reaction MoI5(g) + e⁻ → MoI4⁺(g) + I(g) + 2e⁻; PBE0-D3(BJ)//ωB97X-D3(BJ) (remark: not checked against measurements); thermochemical threshold Eth(0 K) 8.66 eV
the gas-phase ion-pair formation e⁻ + Ta(NtBu)H → TaH⁻ + NtBu⁺ (rearranged) + e⁻; B2GP-PLYP-D3(BJ)//ωB97X-D3(BJ) (remark: not checked against measurements; a ground state's spin is unsure; lacks the spin-orbit correction); thermochemical threshold Eth(0 K) 11.74 eV
gas-phase dipolar dissociation e⁻ + FeH(CO)2 → FeH(CO)⁻ + CO⁺ + e⁻; CCSD(T)//ωB97X-D3(BJ) (remark: not checked against measurements; a ground state's spin is unsure); thermochemical threshold Eth(0 K) 13.57 eV
H atom elimination upon electron attachment to isolated AlH3(NH3) yielding AlH2(NH3)⁻ as fragments held weakly together; PBE0-D3(BJ)//ωB97X-D3(BJ) (remark: not checked against measurements); thermochemical threshold Eth(0 K) 3.28 eV
loss of Br⁻ from NFBr2 on gas-phase electron attachment to leave neutral NFBr; B2GP-PLYP-D3(BJ)//ωB97X-D3(BJ) (remark: not checked against measurements); thermochemical threshold Eth(0 K) -2.14 eV
the gas-phase dissociative ionization e⁻ + Si(OEt) → Si⁺ + OEt + 2 e⁻; CCSD(T)//ωB97X-D3(BJ) (remark: not checked against measurements; a structure keeps a stray imaginary mode); thermochemical threshold Eth(0 K) 12.66 eV
gas-phase ion-pair formation e⁻ + Te(iPr) → Te⁻ + iPr⁺ + e⁻; ωB97M-V//ωB97X-D3(BJ) (remark: not checked against measurements; a structure keeps a stray imaginary mode); thermochemical threshold Eth(0 K) 7.39 eV
GeH⁻ + F dissociation channel of electron attachment to an isolated GeHF molecule; CCSD(T)//ωB97X-D3(BJ) (remark: not checked against measurements); thermochemical threshold Eth(0 K) 4.12 eV